Calculated properties

Q: What does r2SCAN, from the optical spectrum give for YMgAu2 (space group #225)?
A: The plasma energy of the free electrons is 6.66 eV.

Q: What does DFT (r2SCAN) give for FeP3 (space group #62)?
A: The spin polarisation of the current, negative for the minority spin is 0.0 %, the lowest plasma frequency of any direction is 0.95 eV, the highest plasma frequency of any direction is 1.35 eV, the resistivity times mean free path is 131.2 10⁻¹⁶ Ω m², the resistivity times mean free path, along the best axis is 107.2 10⁻¹⁶ Ω m² and the resistivity times mean free path, along the worst axis is 173.0 10⁻¹⁶ Ω m².

Q: What does DFT (r2SCAN) give for Rb2NaCuS2 (space group C2/c)?
A: The density is 3.03 g/cm³, the energy above competing phases is 21 meV/atom and the cohesive energy is 3.11 eV/atom.

Q: What does DFT (r2SCAN) give for SrCd2 (space group P63/mmc)?
A: The density is 6.30 g/cm³, the energy above competing phases is 29 meV/atom, the cohesive energy is 1.66 eV/atom and the states at Fermi level is 0.53 per eV per atom.